crystal, case, method, transition-state Bader charge of the reacting La atom [e], transition-state Bader charge of the reacting F atom [e], transition-state Bader charge of the reacting Hf atom [e], transition-state Bader charge of the reacting Cl atom [e]
LaF3(0001) slab, "ligand transfer F* + HfCl4 → Cl* + HfFCl3, which hands Cl to a top La atom (originally bonded to 9 F), 1.33 nm^2 surface supercell", r2SCAN+rVV10, 2.35, -0.78, 2.61, -0.71